formula; case; functional; remark; decadic logarithm of the ZPVE-corrected rate constant of the reverse reaction in s⁻¹ at 125 °C; decadic logarithm of the ZPVE-corrected rate constant of the reverse reaction in s⁻¹ at 400 °C
a Si dangling bond (backed by two C and one N) near the interface of nitrided SiO2 on 4H-SiC(11-20); 0.6 Å into the 4H-SiC from interface 1, total charge 0, reaction: Si• + HF → Si-F + H; HSE06 + transition-state theory with a kT/h prefactor; "one path at one site in one model; the products have a lower arrangement; not checked against measurements"; -1.5; 4.6
a regular O atom near the interface of amorphous SiO2 on amorphous InGaZnO4; 1.2 Å into the amorphous InGaZnO4 from interface 2, total charge +1, reaction: O-H → H on another O, sought towards the channel's middle; HISS + transition-state theory with a kT/h prefactor; "one path at one site in one model; not checked against measurements"; 9.2; 11.0